Computed values

ordered Al0.5In0.5N (P2/m), P2/m atomic arrangement with 56% mixed pairs by PBEsol+D3 (remark: doubtful: it includes the strain energy of another functional's geometry) -> relative energy taking the Pm atomic ordering with 44% unlike-species pairs as zero 12.40 meV atom⁻¹